DFT-HSE06 gives titanium-site iron in rutile (titanium dioxide) (M_tot = 4 μ_B at q = 0, M_tot = 5 μ_B at q = -1) (remark: depends on the cell's size; the host also self-traps holes; from an extrapolated curve; such barriers missed their lab check, and real ones can be far lower) a classical thermal barrier for hole capture from the 1D configuration-coordinate model, starting charge state -1 of 0.06 eV and a non-radiative hole-capture barrier by Marcus theory, starting from charge state -1 of 0.07 eV.
DFT-r2SCAN gives silicon-site aluminum paired with silicon-site aluminum in 4H-silicon carbide in #186 (hexagonal–hexagonal Si site pair, spin magnetic moment per defect of 1 μB at charge -1 and 0 μB at charge -2) (remark: the pair isn't bound at some charges; from an extrapolated curve; such barriers missed their lab check, and real ones can be far lower) a classical thermal barrier for hole capture from the 1D configuration-coordinate model, starting charge state -2 of 0.35 eV.
DFT-HSE06 gives a native oxygen interstitial paired with silicon-site zirconium in alpha-quartz silica (M_tot = 2 μ_B at q = +2, M_tot = 1 μ_B at q = +1) (remark: it has rearranged away from the named sites; one vibration describes it poorly; such barriers missed their lab check, and real ones can be far lower) a classical thermal barrier for hole capture from the 1D configuration-coordinate model, starting charge state +1 of 0.40 eV.
HISS gives vanadium (V, which isn't a vacancy) on Zr's site in monoclinic ZrO2 in P21/c (net spin 1 μB at charge 0 and 2 μB at charge -1) (remark: the carrier changes its orbital on the way; from an extrapolated curve; such barriers missed their lab check, and real ones can be far lower) a classical barrier for electron capture at charge state 0 (configuration-coordinate diagram) of 0.89 eV.